DFT results

Calculations on the (11-20) surface of rhombohedral KTlO<sub>2</sub> (space group R-3m, rhombohedral) (3.4 Å film) with LAK (remark: doubtful: it includes the strain energy of another functional's geometry) yield a surface formation energy of 0.6 J/m2.